Computed values

Compound  Symmetry  Case  Functional  Result
LiYbPb  P-6m2  (11-20) surface, 7.3 Å film  SOGGA  electronic density of states near the Fermi level (within about 0.2 eV) 0.493 states/eV per atom
SrI2-type europium(II) iodide  -  -  DFT-r2SCAN  maximum local spin moment 6.986 μ_B
CaPdBN (100)  P4/nmm  film 16.8 angstroms in thickness  DFT-r2SCAN  γ_surf 1.34 J/m^2
Li2PbGeSe4  I-42m  (100) surface, 3.4 Å film  DFT-HSE06  γ_surf 0.32 J/m^2